Calculated properties

Within r²SCAN+rVV10, a free-standing (111) film of 6 cation layers cut from polar orthorhombic (Pca21) Hf0.5Zr0.5O2 (polar axis c, Hf and Zr in alternate planes, with 1 × (OH⁻ added on the positive face and H⁺ added on the negative face), doped with 2 Gd for Hf and 1 O vacancy per 45 Å² cell, dopants in the outermost cation layer at the polarization's negative face) (remark: not checked against measurements; includes a lasting rearrangement of the host) is found to have a mean effective coordination number (ECoN) of Gd of 6.0, an average length of the bonds formed by gadolinium of 2.298 Å, an average q_Bader(Gd) of 2.12 e, a minimum Gd–Gd separation of 3.58 Å, a shortest Gd–V_O distance of 2.06 Å and an average change in host bond vectors far from the dopant sites of 0.00 Å.